[RPA, on RPBE's structures] tetragonal Pd₄Au₃Sn (110) surface (space group I4/mmm, tetragonal): adsorption energy of OH in the RPA = 0.46 eV
[RPA, on RPBE's structures] YTh2 (space group P-3m1), (0001) surface: adsorption energy of OH in the RPA = -2.93 eV
[RPA, on RPBE's structures] MoPt (space group Pmma), (001) surface, sites: 1: adsorption energy of OH in the RPA = -0.43 eV
[RPA, on RPBE's structures] rhombohedral Ba₂LaPd₉ (0001) surface (space group R-3m, rhombohedral): adsorption energy of OH in the RPA = -0.67 eV
[RPA, on RPBE's structures] orthorhombic NdNi₂In (001) surface (space group Pmma, orthorhombic): adsorption energy of OH in the RPA = -1.38 eV
[RPA, on RPBE's structures] monoclinic rhodium diantimonide (100) surface (space group P2₁/c, monoclinic): adsorption energy of OH in the RPA = 0.13 eV
[RPA, on RPBE's structures] NiAs-type PtSn (10-10) surface: adsorption energy of OH in the RPA = -0.06 eV
[the study of adsorption in the RPA (on RPBE's orbitals and r2SCAN's structures)] ilmenite-type zinc metatitanate (0001) surface (space group R-3, rhombohedral), sites: 1: adsorption energy of OH in the RPA = 2.15 eV
[RPA, on RPBE's structures] tetragonal HfZr₂Ge₂ (001) surface (space group P4/mbm, tetragonal), sites: 1: adsorption energy of OH in the RPA = -2.65 eV
[the study of adsorption in the RPA (on RPBE's orbitals and r2SCAN's structures)] tetragonal KNaGdTaO₅ (001) surface (space group P4/nmm, tetragonal), sites: 1: adsorption energy of OH in the RPA = 1.57 eV
[RPA, on RPBE's structures] alpha-RhBi₂ (100) surface, sites: 1: adsorption energy of OH in the RPA = 0.55 eV
[RPA, on RPBE's structures] epsilon-NiIn (0001) surface: adsorption energy of OH in the RPA = -0.25 eV
[RPA, on RPBE's structures] trigonal RhCu₂ (0001) surface (space group P-3m1, trigonal), sites: 2: adsorption energy of OH in the RPA = -0.34 eV
[RPA, on RPBE's structures] orthorhombic CaRh₂B₂ (111) surface (space group Fddd, orthorhombic): adsorption energy of OH in the RPA = -1.25 eV, adsorption energy of O in the RPA = -1.99 eV, adsorption energy of O less that of OH in the RPA = -0.73 eV
[RPA, on RPBE's structures] tetragonal NbNi₆Te₂ (001) surface (space group I4mm, tetragonal): adsorption energy of OH in the RPA = 0.50 eV
[RPA, on RPBE's structures] trigonal DyTh₂ (0001) surface (space group P-3m1, trigonal): adsorption energy of OH in the RPA = -2.86 eV
[RPA, on RPBE's structures] cubic BiPtSe (100) surface (space group P2₁3, cubic): adsorption energy of OH in the RPA = 0.84 eV, adsorption energy of O in the RPA = 1.91 eV, adsorption energy of O less that of OH in the RPA = 1.07 eV
[RPA, on RPBE's structures] tetragonal CuAgAu₂ (001) surface (space group P4/mmm, tetragonal): adsorption energy of OH in the RPA = 0.25 eV
[RPA, on RPBE's structures] hexagonal CaNi₂Si (0001) surface (space group P6₃/mmc, hexagonal): adsorption energy of OH in the RPA = -2.41 eV